First-principles data

Q: What does r2SCAN+U give for Rb2AgCu2F7 (I4/mmm)?
A: The F 2p orbital occupancy per atom is 5.8 and the normalized first moment of the occupied F 2p projected density of states about the VBM is -3.47 eV.

Q: What does DFT-r2SCAN give for Co2Ni4Ga2C (P4/mmm)?
A: The modulus of rigidity is 99.6 GPa, the elastic modulus is 257 GPa, the ν is 0.29, the crystallographic density Dx is 8.77 g/cm^3, the bulk modulus −V(∂P/∂V) is 204 GPa and the universal anisotropy factor AU is 0.19.

Q: What does r2SCAN+rVV10 give for C12H12N6O2 (P21/c)?
A: The E above hull is 353 meV/atom, the atomisation energy per atom is 4.84 eV/atom and the crystallographic density Dx is 1.55 g/cm^3.

Q: What does DFT-HSE06 give for C24H10Br2F8N4 (P-1)?
A: The calculated min. direct gap is 2.84 eV and the calculated band gap with SOC is 2.81 eV.

Task: estimate the DFT-r2SCAN result for TiNbCAs (P-6m2).
Answer: interband part of Im ε(ω) at a photon energy of 0.5 eV 56, interband part of Im ε(ω) at a photon energy of 0.75 eV 43, interband part of Im ε(ω) at a photon energy of 1 eV 39, interband part of Im ε(ω) at a photon energy of 1.25 eV 35, interband part of Im ε(ω) at a photon energy of 1.5 eV 31 and interband part of Im ε(ω) at a photon energy of 2 eV 21

Q: What does DFT-r2SCAN give for Ni2GaSi3 (C2221)?
A: The second-order elastic constant C11 is 300 GPa, the second-order elastic constant C12 is 91.8 GPa, the second-order elastic constant C13 is 102 GPa, the second-order elastic constant C22 is 305 GPa, the second-order elastic constant C23 is 92.2 GPa and the second-order elastic constant C33 is 302 GPa.

Q: What does DFT-r2SCAN give for Ba3Pt7In2 (R-3m)?
A: The Re εr at 633 nm wavelength is -2.1 and the ε″(633 nm) is 21.

Task: estimate the DFT-r2SCAN result for Ti2Nb2In (C2/m).
Answer: optical reflectivity R at 450 nm 55 %, optical reflectivity R at 550 nm 57 %, optical reflectivity R at 633 nm 57 % and optical reflectivity R at 650 nm 57 %

Task: estimate the DFT-r2SCAN result for Bi2ClF5 (Immm).
Answer: conduction-band effective mass along c 0.24 m_e, a-axis electron effective mass 0.52 m_e and effective electron mass in the b direction 3.3 m_e

Task: estimate the DFT-r2SCAN result for CoRhIr (Imm2).
Answer: orbital-resolved DOS at EF for Co 3d (eV⁻¹ per Co atom) 1.30, orbital-resolved DOS at EF for Rh 4d (eV⁻¹ per Rh atom) 1.15 and orbital-resolved DOS at EF for Ir 5d (eV⁻¹ per Ir atom) 1.10

Task: estimate the r2SCAN+rVV10 result for C14H8Cl2N2O (P-1).
Answer: energy spacing of the two uppermost valence bands 0.00 eV

Task: estimate the DFT-r2SCAN result for Am2ON (R-3m).
Answer: avg. Bader charge (Am) 1.54 e, avg. Bader charge (O) -1.38 e and avg. Bader charge (N) -1.70 e